Calculated properties

r2SCAN+rVV10 gives InGaAs2 (I-42d) a calculated electronic band gap of 0.5 eV. In experiments on Ga0.5In0.5As (alloy, F-43m), the band gap is 0.75 eV.
HSE gives aluminum antimonide (Al14Sb17) (R3m) a calculated electronic band gap of 0.9 eV.
r²SCAN predicts that beryllium titanium nitride (Be4TiN4) (C2/c) has a calculated electronic band gap of 1.5 eV.
HSE gives K2Sn2S5 (C2/c) a calculated electronic band gap of 2.4 eV. As measured, it has a band gap of 2.36 eV (monoclinic).